Simulation summary

compound	case	theory	remark	binding energy (positive if bound) relative to interstitial F 0.1 Å into the amorphous Al2O3 (Fermi level at the CBM of monolayer WSe2) [eV]
near-interface Se vacancy with one extra F atom in the a-Al2O3/1L WSe2 stack	defect depth 1.6 Å from interface 1, host monolayer WSe2	HSE06+D3(BJ)	one site in one model; not checked against measurements	0.67